First-principles data

optB86b-vdW on r2SCAN geometries predicts that Cr diffusing by the vacancy mechanism in rhodium aluminide (Pm-3m, No. 221) (Al-site substitutional–vacancy pair, vacancy also on the Al site) (remark: the same calculation in r2SCAN missed its lab check) has a Q at fixed vacancy concentration of 2.88 eV.

r2SCAN+rVV10 predicts that the P21/c monoclinic phase of Hf0.5Zr0.5O2 with Sc dopants on 12.5% of cation sites and W co-dopants on 6.25% (stress-free, Hf13Zr13Sc4W2O64 SQS supercell, one configuration) (remark: not checked against measurements) has a Hill average of the bulk modulus, KH of 170 GPa and a shear modulus G (VRH) of 95 GPa.

HSE06 gives a Se–C defect pair (Se_P–C_P) in indium(III) phosphide (lowest-energy configuration for each charge state) a defect relaxation volume for q = 0 of -14.9 Å³, a min. slope of formation energy vs. (001) biaxial tensile strain across orientational variants of the defect, charge 0 of 54 meV/%, an upper bound over defect orientations of the formation energy change per unit tensile biaxial strain in the (001) plane, defect charge 0 of 63 meV/%, a dE_f/dε for uniaxial stress ∥ [110] (ε > 0 in tension, q = 0, min. over orientations) of 22 meV/% and a strain derivative of the defect formation energy for uniaxial stress along [110] (tensile strain positive), charge state 0, maximum over defect orientations of 32 meV/%.

ωB97M-V//ωB97X-D3(BJ) gives the metathesis reaction TaH3Cl2 + AlH3 → TaH4Cl + AlH2Cl in the gas phase (remark: not checked against measurements) a reaction enthalpy ΔHr (298 K) of 39.8 kJ mol⁻¹, a ΔG of reaction at 100 °C and 1 bar of 32.3 kJ mol⁻¹, a ΔG of reaction at 200 °C and 1 bar of 30.1 kJ mol⁻¹, a ΔG of reaction at 300 °C and 1 bar of 27.8 kJ mol⁻¹ and a ΔG of reaction at 400 °C and 1 bar of 25.5 kJ mol⁻¹.

r2SCAN+rVV10 gives the band of the symmetric Si-O stretch of O bonded to C and Si (the lower in wavenumber of 2 such; one mode per cell) at the reacting site after the step O-H* + SiPh(OMe)3 → O-SiPh(OMe)2* + MeOH on hydroxylated α-Al2O3(0001), with 15.3 bridging OH per nm² (1.4 nm² cell) (remark: the product may have lower forms) a d_avg of the bonds involved in the stretching mode of 1.653 Å, a k∥ (Cartesian, interatomic, along the bond) of 21.7 eV/Å² and a portion of the band attributable to the stated motion of 31 %.

r2SCAN ΔSCF predicts that the O atom (of those within 4 Å) whose 1s level changes most at an O vacancy (charge 0) in amorphous indium-zinc oxide (1:3 In:Zn) (remark: not checked against measurements; a learned potential made the glass; most sites may ionize in a larger cell; some sites aren't minima in HSE06; some sites include a lasting rearrangement of the glass) has an O 1s core-level binding energy shift relative to the O average in the defect-free film, averaged over the 11 sites bonded to 1 In and 3 Zn of 0.09 eV and a mean O 1s core-level binding-energy shift over the 7 sites bonded to 4 Zn (relative to the O mean in the defect-free film) of 0.07 eV.

r2SCAN+rVV10 gives a free-standing (0001) film of 10 cation layers cut from wurtzite (P63mc) ZnO (2×2 cell, with 2 × (F⁻ added on the positive face and H⁺ added on the negative face) per 36 Å² cell) (remark: not checked against measurements; sensitive to the arrangement of H; the k-mesh can miss a band edge) an ionization potential of the positively poled surface of 6.85 eV, an IE of the P⁻ face of 4.37 eV, an electron affinity (positive polarization face) of 5.93 eV, an electron affinity of the negative polar surface of 3.44 eV and a calculated energy gap (counting any surface states) of 0.9 eV.

optB88-vdW//rev-vdW-DF2 gives the reaction Al(CH3)2Cl* → Al(CH3)Cl* + CH3* on Al/Ni-terminated NiAl(110) precovered with 2.4 dmap per nm² (1.64 nm² cell, dmap: 1-dimethylamino-2-propoxide) (remark: the same calculation in rev-vdW-DF2 missed its lab check on clean surfaces' barriers; the layer has a lower arrangement that the search missed; the barrier may be too high, as the path starts above the reactants' lowest state; the layer rearranges into a higher form than its reference, and a lower one may exist; any barrier to entering the layer is left out) a transition-state energy relative to the gas-phase reactant of -0.36 eV.

RPBE gives an adsorbed Ta monomer on compressively strained Ni(111) (1.5%, biaxial) a nearest Ni neighbor distance in the transition-state geometry of the most favorable hop of 2.24 Å, a perpendicular height at the transition state for the most favourable hop, referenced to the clean surface's highest atom of 1.71 Å, a Bader charge at the transition state for the most favourable hop of 0.83 e and an abs(ms) of the adatom from Hirshfeld partitioning, saddle point of the lowest-barrier hop of 0.27 μ_B.

HSE06-D3(BJ)//r2SCAN+rVV10 with a CCSD(T) cluster correction predicts that the etch step (*Si)(*SiH)2Si• + SF4(g) → (*Si)(*SiH)2SiF + SF3(g) (the dangling bond taking F from SF4) on Si(110), with one H on each top Si atom (1.25 nm² cell) (remark: not checked against measurements; its electronic state is in doubt) has an E(adsorbed products) − E(separated reactants) of -1.87 eV.

rev-vdW-DF2 predicts that the reaction Pt(CH3)2(CO)2* → Pt(CH3)2(CO)* + CO* on Si-terminated PtSi(011) (axes b < a < c) precovered with 5.7 Cl per nm² (1.58 nm² cell) (remark: this method missed its lab check on clean surfaces' barriers; the surface itself rearranges) has a transition-state energy relative to the adsorbed reactant of 1.26 eV.

rev-vdW-DF2 gives adsorbed Ru(CH3)Cl3 on Al/Ru-terminated RuAl(110) (remark: this method missed its lab check) a formation energy taking Ru(s), CH4(g), HCl(g) and H2(g) as the reference states of -2.44 eV.